Computed values

At the r2SCAN+rVV10 level, In2S3 bilayer of the α-In2Se3 type, fourfold side down over fourfold side up, going from AcBbA BcCaB to AcBbA CaAbC stacking by sliding (P⊥ = 8 GPa, sites bottom → top, anions uppercase) (remark: not checked against measurements) shows a magnitude of the electrostatic potential step across a lone α-In2Se3-type In2S3 layer on this lattice of 1.64 V.